We ran r²SCAN+D3(BJ) on Al3Cl4InO4 (#42) and found that its formation energy from the elements is -2.39 eV per atom.
We ran vdW-DF-C09 on Br4Cs2Mg (#139) and found that its formation energy from the elements is -2.12 eV per atom.
We ran PBEsol on AsInO4 (#63) and found that its formation energy from the elements is -1.46 eV per atom. As measured, AsInO4 (phase not stated) has a formation enthalpy of -233.8 kcal/mol (298 K).
When Au4InSrZn (#119) is calculated with HSE06, the formation energy from the elements is -0.45 eV per atom.
When AgGaPd2 (#123) is calculated with r2SCAN, the formation energy from the elements is -0.46 eV per atom.
We ran r²SCAN-L on Na3BiS4 (I-43m) and found that its formation energy from the elements is -0.79 eV per atom.
We ran r²SCAN+D3(BJ)-ATM on B2In5NSb6 (#160) (remark: doubtful: it includes the strain energy of another functional's geometry) and found that its formation energy from the elements is 0.20 eV per atom.
We ran r2SCAN on NbPd2Ta (#123) and found that its formation energy from the elements is -0.29 eV per atom.
We ran PBEsol on Mg2TiRh4In (P4/mmm) and found that its formation energy from the elements is -0.65 eV per atom.
We ran PBEsol on VMoP2 (Pmm2) (1 + 1 superlattice) and found that its formation energy from the elements is -0.85 eV per atom.
When Al2CoFeMn2 (#139) is calculated with PBEsol, the formation energy from the elements is -0.19 eV per atom.
When Cu6SnW (#123) is calculated with HSE06 (remark: doubtful: it includes the strain energy of another functional's geometry), the formation energy from the elements is 0.27 eV per atom.